Calculated properties

Ba9Ta2(N3)N9 (space group P-1) by r2SCAN with spin–orbit coupling => hole-band spin splitting 0.00 meV, k-linear spin-splitting coefficient of the valence band 0.00 eV Å, SOC-induced conduction-band spin splitting 0.00 meV, conduction band spin splitting parameter α_c 0.00 eV Å
C15H14ClN (space group Cc) by r2SCAN with spin–orbit coupling => hole-band spin splitting 0.00 meV, SOC-induced conduction-band spin splitting 0.00 meV